First-principles data

| compound | space group | system | theory | result |
|---|---|---|---|---|
| Ca3MgF8 | Immm | - | SevenNet-l3i5+D3(BJ) (machine-learned potential) | volume 14.7 Å³ per atom |
| Au2InSn | I-4m2 | on the lattice of Au2PdSn | GGA-PBEsol | resistivity times mean free path, ρλ (in the basal plane) 8.367 10⁻¹⁶ Ω m²; resistivity times mean free path, ρλ (along c) 8.929 10⁻¹⁶ Ω m² |